{"formula": "(001)-(2×1) surface of Si, clean away from the reaction site", "case": "reaction C(CH3)3* → H* + CH2C(CH3)2(g) (β-hydride elimination; the group's β H atom goes to a surface Si atom that is two bonds from its site) at the two atoms of one dimer (Si-C(CH3)3 and Si-H), 2.36 nm² surface cell", "xc": "r2SCAN+rVV10", "remark": "a state with two lone dangling bonds may have a lower, spin-polarized form", "ΔZPE of reaction (to separated products) [eV]": -0.10}